At the r2SCAN level, W3VMn8 in P3m1 (+2.4% biaxial strain in the (0001) plane, other dimensions held) shows a near-Fermi-level density of states (DOS, window half-width ≈ 0.4 eV) of 1.355 states/eV per atom and a half-trace of the in-plane stress tensor (compression negative) of 15.09 GPa.
According to PET-OMAD-S+D3(BJ) (machine-learned potential), C4H4N8O2 in P21/c (at 6 GPa) has a lowest zone-centre optic mode frequency (negative when imaginary) of 88.85 cm^-1.